crystal  case  functional  remark  E_TS relative to the separated reactants [eV]  energy barrier with respect to the adsorbed state [eV]  E_TS(inhibited) − E_TS(uninhibited), each at its best site [eV]  adsorbed-product state energy with respect to the isolated reactants [eV]  overall reaction energy, separated reactants to separated products [eV]
methylated a-SiO2 representing SiOCH, with surface densities of 2.8 nm⁻² for Si-CH3 and 1.4 nm⁻² for OH  reaction O-H* + Ru(EtCp)2 → O-Ru(EtCp)* + EtCpH (Ru(EtCp)2 = bis(ethylcyclopentadienyl)ruthenium) at a full inhibitor layer of methanesulfonic acid (bound by MeSO3H + OH* → CH3SO3* + H2O; 0.7 per nm²), slab cell with a surface area of 1.45 nm²  HSE06-D3(BJ)//r2SCAN+rVV10  not checked against measurements; one patch of a glass that a learned potential made; the slab may have a lower form  1.87  2.64  0.63  1.12  2.36